Calculated properties

Q: What does r2SCAN give for NaBaAg intermetallic (space group Cmcm)?
A: The phonon-limited resistivity at 300 K along the best direction in r2SCAN, with any correction for spin-orbit coupling is 32.06 μΩ cm.

Q: What does r2SCAN give for CdSr2H4F2 (space group I4/mmm)?
A: The bulk modulus is 51 GPa.

Q: What does r2SCAN give for tetragonal SnP?
A: The formation energy is 0.0 eV/atom.

Task: estimate the r2SCAN result for aluminum sulfide (AlS) (space group P2/m) (temperature: 300).
Answer: lattice thermal conductivity along c at 300 K by the Boltzmann equation in r2SCAN 5.19 W/(m K)

Task: estimate the r2SCAN result for a (210)-oriented surface of LuRh2In intermetallic (space group Fm-3m).
Answer: work function 3.7 eV

Task: estimate the Boltzmann equation in r²SCAN+U result for PtCuLa4Ba2O10 (space group Cmmm) (remark: without scattering by spins).
Answer: ratio of the lattice thermal conductivity in r2SCAN+U at 300 K in the best direction to that in the worst 1.2, lattice thermal conductivity in r2SCAN+U at 300 K in the worst direction 2.35 W/(m K) and mean lattice thermal conductivity at 300 K by the Boltzmann equation in r2SCAN+U 2.54 W/(m K)

Q: What does r2SCAN give for tin sulfide (Sn3S4) (space group Pm-3m)?
A: The net magnetic moment is 0.0 μB/atom.

Task: estimate the r2SCAN result for YZrIn intermetallic (space group P63/mmc).
Answer: net magnetic moment 0.6 μB/atom

Q: What does r²SCAN+rVV10 give for SnRb2Br2F2 (space group Pnma)?
A: The volume is 28 Å³/atom.

Q: What does HSE06 give for PtRb6Ge2O2S6 (space group P-1)?
A: The calculated band gap is 3.4 eV.

Task: estimate the r²SCAN+rVV10 result for yttrium indium telluride (Y3InTe2) (space group Immm).
Answer: calculated band gap 0.0 eV

Task: estimate the an optimally tuned hybrid (PBE-based) result for strontium lutetium oxide (SrLu2O4) (space group Cmcm).
Answer: tuned share of exact exchange at short range 28.5 % and spread of the Wannier function that it's tuned on 1.26 Å²

Q: What does r²SCAN+U, with HSE06's ε∞ give for NbTi3Fe3KO12 (space group R3)?
A: The static dielectric constant is 114.

Task: estimate the r2SCAN result for a (010)-oriented surface of barium molybdenum oxide (Ba2MoO5) (space group P212121).
Answer: surface energy 0.5 J/m2

Task: estimate the r2SCAN result for scandium titanium oxide (Sc11TiO16) (space group I4/mmm).
Answer: shear modulus 122 GPa and Young's modulus 304 GPa

Q: What does r2SCAN give for LaOBr (space group P4/nmm)?
A: The shear modulus is 28 GPa and the Young's modulus is 68 GPa.

Task: estimate the AMSET in r²SCAN with spin-orbit coupling result for ruthenium silicide (RuSi2) (space group Cmce) (temperature: 300, carriers: holes, doping: 19).
Answer: mobility of holes at 300 K by AMSET 1152 cm²/(V s), Seebeck coefficient with 10¹⁹ holes per cm³ at 300 K by AMSET 100 μV/K and peak power factor with holes at 300 K by AMSET 10.8 μW/(cm K²)

Q: What does HSE06 give for potassium sodium beryllium fluoride (K3NaBe2F8) (space group P-3m1)?
A: The calculated band gap is 9.3 eV.

Q: What does HSE06 give for Zn2Cu2SiS2Cl2 (space group I-4m2)?
A: The net magnetic moment is 0.0 μB/atom.

Q: What does r2SCAN give for a (331)-oriented surface of half-Heusler NiMnAs?
A: The surface energy is 1.4 J/m2.

Task: estimate the r²SCAN+rVV10 result for SrPt (space group P63/mmc).
Answer: volume 27 Å³/atom

Task: estimate the r2SCAN result for the (10-11) surface of TmGeO (space group P-3m1).
Answer: surface energy 1.1 J/m2

Task: estimate the r2SCAN result for KBaTiNbO6 (space group Pm).
Answer: bulk modulus 116 GPa

Task: estimate the r²SCANh result for baddeleyite-type TaON.
Answer: electronic permittivity 7.36, lowest optical vibration at Γ 132 cm⁻¹ and highest vibration at Γ, with the longitudinal shift 860 cm⁻¹

Task: estimate the r2SCAN result for NaFeS2 (space group C2/c).
Answer: net magnetic moment 0.0 μB/atom

Task: estimate the a learned potential, at 300 K with vibrations, on a structure that the potential relaxed and DFT didn't result for copper magnesium tantalum oxide (Cu3Mg2TaO6) (space group C2/m).
Answer: volume at 300 K with vibrations by a learned potential 11.91 Å³ per atom

Task: estimate the r2SCAN result for the (10-1) surface of Mg6SeS5 (space group C2/m).
Answer: surface energy 0.5 J/m2

Q: What does r2SCAN give for a (001)-oriented surface of scandium tantalum nitride (Sc4TaN5) (space group I4/m)?
A: The work function is 2.1 eV.

Task: estimate the r2SCAN result for potassium lutetium magnesium sulfide (KLuMg6S8) (space group R-3m) (temperature: 300).
Answer: lattice thermal conductivity along c at 300 K by the Boltzmann equation in r2SCAN 2.60 W/(m K)

Task: estimate the r2SCAN result for Cd2Te3O8 (space group P1).
Answer: net magnetic moment 0.0 μB/atom

Q: What does HSE06 give for silver cobalt platinum oxide (AgCoPtO4) (space group Imma)?
A: The calculated band gap is 2.4 eV.

Q: What does PBEsol give for a (0001)-oriented surface of Mo2SiAs (space group P-6m2)?
A: The surface energy is 2.4 J/m2.